First-principles data

rhombohedral Bi3AsTe6 (space group R3m) was studied in rev-vdW-DF2 (remark: doubtful: the gap is so narrow that the bands may be inverted), where its average electron effective mass equals 0.11 mₑ.

triclinic NaAg2BiBr4Cl2 (space group P1) was studied in DFT-PBEsol, where its average electron effective mass equals 1.03 mₑ.

tetragonal Fr2AgScBr2Cl4 (space group I4/mmm) was studied in DFT-PBEsol (remark: doubtful), where its average electron effective mass equals 0.58 mₑ.

monoclinic BiSAt (space group P2_1/m) was studied in HSE06+D3(BJ), where its average electron effective mass equals 0.20 mₑ.